First-principles data

We ran B3LYP-D4/C-PCM with no outer waters on [Ce(HO₂)₃(H₂O)₄]⁺ in aqueous solution (roughly bicapped square antiprismatic, singlet, ligand bound by 3 O and 3 OH, protonated at coordinated O ×3; ligand, in any protonation state: peroxide) and found that its highest harmonic wavenumber is 3834 cm-1. When [Cu(C₃H₃O₄)(H₂O)₂] dissolved in water (distorted T-shaped, singlet, ligand bound by 1 carboxyl O, protonated at carboxyl O; ligand, in any protonation state: malonate) is calculated with B3LYP-D4/C-PCM with no outer waters, the highest harmonic wavenumber is 3817 cm-1. We ran B3LYP-D4/C-PCM with no outer waters on [MoO₂(C₆H₅O₂)(OH)(H₂O)] dissolved in water (distorted octahedral, singlet, ligand bound by 1 phenolic O and 1 phenolic OH, protonated at coordinated phenolic O; ligand, in any protonation state: catecholate) and found that its highest harmonic wavenumber is 3819 cm-1. When [Hg(SO₄)(H₂O)₅] dissolved in water (octahedral, singlet, ligand bound by 1 sulfuryl O; ligand, in any protonation state: sulfate) is calculated with B3LYP-D4/C-PCM with no outer waters, the highest harmonic wavenumber is 3823 cm-1. We ran B3LYP-D4/C-PCM with no outer waters on aqueous [Ga(S2O3)(H2O)5]⁺ (octahedral, singlet, ligand bound by 1 S; ligand, in any protonation state: thiosulfate) and found that its highest harmonic wavenumber is 3793 cm-1. When [RuF₄(H₂O)₂] dissolved in water (geometry: octahedral, multiplicity: 3) is calculated with B3LYP-D4/C-PCM with no outer waters, the highest harmonic wavenumber is 3772 cm-1. When [VO(C₂H₅NO₂)(OH)₂(H₂O)₂]⁺ in aqueous solution (distorted octahedral, singlet, ligand bound by 1 carboxyl O, protonated at amine N; ligand, in any protonation state: glycinate) is calculated with B3LYP-D4/C-PCM with no outer waters, the highest harmonic wavenumber is 3839 cm-1. We ran B3LYP-D4/C-PCM with no outer waters on C₃H₇NO₂S in aqueous solution (singlet, protonated at amine N and thiol S; ligand, in any protonation state: L-cysteinate) and found that its highest harmonic wavenumber is 3489 cm-1. When aqueous [WCl6]⁻ (octahedral, doublet) is calculated with B3LYP-D4/C-PCM with no outer waters (remark: a structure keeps a stray imaginary mode), the highest harmonic wavenumber is 364 cm-1. We ran B3LYP-D4/C-PCM with no outer waters on [Ba(C₄H₄O₆)(H₂O)₇] dissolved in water (distorted bicapped square antiprismatic, singlet, ligand bound by 2 alcohol OH and 1 carboxyl O, protonated at coordinated alcohol O ×2; ligand, in any protonation state: L-tartrate) and found that its highest harmonic wavenumber is 3846 cm-1. When aqueous [Co(C2H4NO2)(H2O)4]²⁺ (octahedral, singlet, ligand bound by 1 amine N and 1 carboxyl O; ligand, in any protonation state: glycinate) is calculated with B3LYP-D4/C-PCM with no outer waters, the highest harmonic wavenumber is 3777 cm-1. When the Cu(C₃H₂O₄)₂(H₂O)²⁻ ion in water solution (square pyramidal, doublet, ligand bound by 4 carboxyl O; ligand, in any protonation state: malonate) is calculated with B3LYP-D4/C-PCM with no outer waters, the highest harmonic wavenumber is 3843 cm-1. When [Fe(CH₂N₅)(H₂O)₅]⁺ in aqueous solution (octahedral, quintet, ligand bound by 1 ring N; ligand, in any protonation state: 5-aminotetrazolate) is calculated with B3LYP-D4/C-PCM with no outer waters, the highest harmonic wavenumber is 3829 cm-1. We ran B3LYP-D4/C-PCM with no outer waters on [VF₅(H₂O)] dissolved in water (octahedral coordination, spin singlet) and found that its highest harmonic wavenumber is 3787 cm-1. We ran B3LYP-D4/C-PCM with no outer waters on [VOF(OH)₂] dissolved in water (tetrahedral geometry, singlet state) and found that its highest harmonic wavenumber is 3741 cm-1. When C₄H₇NO₄ in aqueous solution (singlet, closed by a hydrogen bond from an acidic OH to another of its oxygens, protonated at amine N and carboxyl O; ligand, in any protonation state: L-aspartate) is calculated with B3LYP-D4/C-PCM with no outer waters, the highest harmonic wavenumber is 3492 cm-1. We ran B3LYP-D4/C-PCM with no outer waters on YF₆³⁻ (aq) (octahedral coordination, spin singlet) and found that its highest harmonic wavenumber is 412 cm-1. When the aqueous species MoF₅(OH)⁻ (spin-1/2 octahedral complex) is calculated with B3LYP-D4/C-PCM with no outer waters, the highest harmonic wavenumber is 3775 cm-1. When [Cu(C₂H₃N₃)₂]⁺ in aqueous solution (linear, singlet, ligand bound by 2 ring N, protonated at ring N ×2; ligand, in any protonation state: 1,2,4-triazole) is calculated with B3LYP-D4/C-PCM with no outer waters, the highest harmonic wavenumber is 3581 cm-1. When [In(C₆H₄N₃)(H₂O)₆]²⁺ dissolved in water (pentagonal bipyramidal, singlet, ligand bound by 1 ring N; ligand, in any protonation state: benzotriazole) is calculated with B3LYP-D4/C-PCM with no outer waters, the highest harmonic wavenumber is 3819 cm-1. We ran B3LYP-D4/C-PCM with no outer waters on [Al(C₂H₃O₂)(OH)(H₂O)₄]⁺ in aqueous solution (octahedral, singlet, ligand bound by 1 carboxyl O; ligand, in any protonation state: acetate) and found that its highest harmonic wavenumber is 3855 cm-1. We ran B3LYP-D4/C-PCM with no outer waters on aqueous [Sn(NH3)5]²⁺ (roughly square pyramidal, singlet) and found that its highest harmonic wavenumber is 3572 cm-1. When aqueous [Ir(NO3)(H2O)5]²⁺ (octahedral, singlet, ligand bound by 1 O; ligand, in any protonation state: nitrate) is calculated with B3LYP-D4/C-PCM with no outer waters, the highest harmonic wavenumber is 3754 cm-1. We ran B3LYP-D4/C-PCM with no outer waters on [Ca(H₃SiO₄)(H₂O)₆]⁺ in aqueous solution (pentagonal bipyramidal, singlet, ligand bound by 1 O, protonated at O ×3; ligand, in any protonation state: silicate) and found that its highest harmonic wavenumber is 3855 cm-1. When [Cr(C₂H₆O₇P₂)(H₂O)₄]⁺ in aqueous solution (octahedral, quartet, ligand bound by 2 phosphoryl O, protonated at alcohol O and phosphoryl O ×2; ligand, in any protonation state: 1-hydroxyethane-1,1-diphosphonate) is calculated with B3LYP-D4/C-PCM with no outer waters, the highest harmonic wavenumber is 3797 cm-1. We ran B3LYP-D4/C-PCM with no outer waters on the aqueous species NiF₃(H₂O)₃⁻ (geometry: octahedral, multiplicity: 3) and found that its highest harmonic wavenumber is 3809 cm-1. We ran B3LYP-D4/C-PCM with no outer waters on [Sc(SO₄)(H₂O)₅]⁺ in aqueous solution (pentagonal bipyramidal, singlet, ligand bound by 2 sulfuryl O; ligand, in any protonation state: sulfate) and found that its highest harmonic wavenumber is 3828 cm-1. We ran B3LYP-D4/C-PCM with no outer waters on [Bi(NH₃)(OH)(H₂O)₅]²⁺ dissolved in water (distorted pentagonal bipyramidal, singlet) and found that its highest harmonic wavenumber is 3846 cm-1. We ran B3LYP-D4/C-PCM with no outer waters on [Cu(NH₃)₄(H₂O)₂]²⁺ dissolved in water (spin-1/2 octahedral complex) and found that its highest harmonic wavenumber is 3847 cm-1. We ran B3LYP-D4/C-PCM with no outer waters on aqueous [Ba(NH3)(OH)(H2O)6]⁺ (distorted square antiprismatic, singlet) and found that its highest harmonic wavenumber is 3847 cm-1. We ran B3LYP-D4/C-PCM with no outer waters on aqueous [Ir(OH)4(H2O)2] (octahedral, doublet) and found that its highest harmonic wavenumber is 3776 cm-1. When [Ru(C₂H₆NO)(H₂O)₄]²⁺ dissolved in water (octahedral, doublet, ligand bound by 1 alcohol O and 1 amine N; ligand, in any protonation state: ethanolamine) is calculated with B3LYP-D4/C-PCM with no outer waters, the highest harmonic wavenumber is 3806 cm-1.